tetragonal Ca6 Hf1 S1 Se7 (I4mm, no. 107) by LDA -> mixing enthalpy with respect to Fm-3m Ca6HfS8 and Fm-3m Ca6HfSe8 3.093 meV per atom